Calculated properties

1. NbMo2Pt (110) surface (Ama2, No. 40), d_slab = 6.1 Å: DFT-HSE06 DOS near E_F (about ±0.2 eV) 0.607 states/eV per atom
2. NiGaSn (F-43m, No. 216), Si_Ga center, 1 out of 8: MACE-MPA-0 (machine-learned potential) substitutional energy 0.39 eV
3. ordered Ge0.5Si0.5O2 (010) surface (Cmmm, No. 65), d_slab = 6.1 Å: DFT-HSE06 EA 4.59 eV
4. Ba2AuCu (Pmc21, No. 26), neutral V_Ba center (next to 4 Au and 3 Cu), 32 atoms/cell: DFT-r2SCAN DOS near E_F (about ±0.4 eV) 0.648 states/eV per atom
5. SrCaAuAg (110) surface (F-43m, No. 216), d_slab = 5.2 Å: DFT-PBEsol average nearest-neighbor distance ⟨d_NN⟩ 2.953 Å, slab thickness d between the centres of the outermost atoms 3.458 Å, shortest nearest-neighbor distance 2.903 Å
6. La2FeZnO6 (R-3, No. 148): N12-SX (remark: doubtful: the run may have ended in a false, metastable or unconverged electronic or spin state) largest local magnetic moment (spin contribution) 1.750 Bohr magnetons
7. Ba2MgBi2 (110) surface (Cmc21, No. 36), d_slab = 4.8 Å: HSEsol calculated band-gap energy 1.32 eV
8. Ta2VRu5 (Pbam, No. 55), Ti_V center, 1 out of 4: DFT (LDA) DOS near E_F (about ±0.4 eV) 0.598 states/eV per atom